Calculated properties

magnesium monosulfide (R3m); HSE06+D3; formation energy per atom: -1.66 eV/atom [observed: MgS (Fm-3m): formation enthalpy = -346 kJ/mol (298.15 K)]
Ba3SiO4(O2) (C2/c); r²SCAN; formation energy per atom: -2.84 eV/atom
LiInP2Se6 (P-31c); r2SCAN+rVV10; formation energy per atom: -0.53 eV/atom
TlCo2O4 (P21/m); r²SCAN; formation energy per atom: -1.17 eV/atom
RaSmCdPSe2 (Pnma); r2SCAN+rVV10; formation energy per atom: -1.60 eV/atom
magnesium telluride (Cmcm); HSE06+D3; formation energy per atom: -0.82 eV/atom [observed: MgTe (wurtzite (B4), P63mc): formation enthalpy = -208 kJ/mol (298 K)]
BaTe2O6 (Cmcm); r²SCAN; formation energy per atom: -1.68 eV/atom
ThB2O5 (Pmn21); HSE; formation energy per atom: -3.05 eV/atom
Cu16Hg8Si7PoTe32 (P-42m); r²SCAN; formation energy per atom: -0.13 eV/atom
NiPSe (Pbcn); r²SCAN; formation energy per atom: -0.35 eV/atom
BaTiGe3O9 (P-6c2); r²SCAN; formation energy per atom: -2.39 eV/atom
SrCu2O3 (Cmmm); r2SCAN+U; formation energy per atom: -1.59 eV/atom